According to LAK on r²SCAN geometries, an O atom (bonded to 3 In and 1 Zn at 1.93 to 2.18 Å) in amorphous InGaZnO4 (defect-free, quenched sample 8) (remark: such values missed their lab check; a learned potential made the glass) has a ¹⁷O quadrupolar coupling constant C_Q of 1.39 MHz.